Calculated properties

Compound & Symmetry & Case & Method & Density of states within about 0.2 eV of the Fermi level [states/eV per atom] \\
\hline
PdNi2B & Cmcm, no. 63 & (010) slab, 8.3 Å slab & optB88-vdW & 0.685 \\